Calculated properties

## Al$_{5}$Cu$_{4}$Rh in P4/m, #83, (110) facet, slab thickness = 13.9 Å
r2SCAN results
mean distance to the nearest neighbour: 2.516 Å
distance between the film's outermost nuclei: 12.85 Å
shortest distance between two atoms: 2.452 Å

## YInO3 in Pnma, (001) surface, 8.2 Å film
HSE06 results
mean distance to the nearest neighbour: 2.133 Å
distance between the film's outermost nuclei: 7.155 Å
shortest distance between two atoms: 2.067 Å

## InAl2As3 in Cmc21, (100) surface, 12.3 Å film
HSE06 results
mean distance to the nearest neighbour: 2.465 Å
distance between the film's outermost nuclei: 10.89 Å
shortest distance between two atoms: 2.398 Å

## Au$_{3}$In$_{2}$Pd in C2/m, #12, (100) facet, slab thickness = 17.8 Å
PBEsol results
mean distance to the nearest neighbour: 2.765 Å
distance between the film's outermost nuclei: 17.22 Å
shortest distance between two atoms: 2.648 Å

## CoNiPd in C2/m, #12, (001) facet, slab thickness = 10.1 Å
r2SCAN results
mean distance to the nearest neighbour: 2.422 Å
distance between the film's outermost nuclei: 9.137 Å
shortest distance between two atoms: 2.272 Å

## MgZrPdCu in F-43m, (110) surface, 9.1 Å film
r2SCAN results
mean distance to the nearest neighbour: 2.676 Å
distance between the film's outermost nuclei: 6.949 Å
shortest distance between two atoms: 2.623 Å

## scheelite-type CaMoO$_{4}$, (001) facet, slab thickness = 11.3 Å
r2SCAN results
mean distance to the nearest neighbour: 1.879 Å
distance between the film's outermost nuclei: 10.41 Å
shortest distance between two atoms: 1.752 Å

## Nb7Mo in I4/mmm, (100) surface, 6.9 Å film
r2SCAN results
mean distance to the nearest neighbour: 2.787 Å
distance between the film's outermost nuclei: 4.596 Å
shortest distance between two atoms: 2.734 Å

## Gd$_{2}$Ge$_{2}$O$_{7}$ in C2/m, #12, (110) facet, slab thickness = 16.6 Å
PBEsol results
mean distance to the nearest neighbour: 1.843 Å
distance between the film's outermost nuclei: 15.55 Å
shortest distance between two atoms: 1.733 Å

## InTi$_{3}$, (001) surface slab, ~10 Å thick ({10-10} of the parent hexagonal lattice), outermost In replaced by Al
PBEsol results
mean distance to the nearest neighbour: 2.780 Å
height between the outermost atoms: 8.609 Å
distance from a replaced site to the nearest atom of the rest of the film: 2.748 Å

## CeRuSi3 in I4mm, (100) surface, 6.2 Å film
r2SCAN results
mean distance to the nearest neighbour: 2.490 Å
distance between the film's outermost nuclei: 4.265 Å
shortest distance between two atoms: 2.284 Å

## AsRhTi in F$\bar{4}$3m, #216, (110) facet, slab thickness = 4.1 Å
r2SCAN results
mean distance to the nearest neighbour: 2.378 Å
distance between the film's outermost nuclei: 2.256 Å

## CuOSSc in R$\bar{3}$m, #166, (11$\bar{2}$0) facet, slab thickness = 9.0 Å
HSE06 results
mean distance to the nearest neighbour: 2.126 Å
distance between the film's outermost nuclei: 8.476 Å
shortest distance between two atoms: 1.987 Å

## α-CV$_{2}$, (001) facet, slab thickness = 10.0 Å
r2SCAN results
mean distance to the nearest neighbour: 1.981 Å
distance between the film's outermost nuclei: 8.447 Å
shortest distance between two atoms: 1.949 Å

## WMo, (100) film, about 8 Å thick, with Ru for the outermost Mo
PBEsol results
mean distance to the nearest neighbour: 2.610 Å
height between the outermost atoms: 5.942 Å
distance from a replaced site to the nearest atom of the rest of the film: 2.575 Å

## Ni$_{2}$V$_{3}$ in I4/mmm, #139, (110) facet, slab thickness = 7.0 Å
r2SCAN results
mean distance to the nearest neighbour: 2.454 Å
distance between the film's outermost nuclei: 5.299 Å
shortest distance between two atoms: 2.431 Å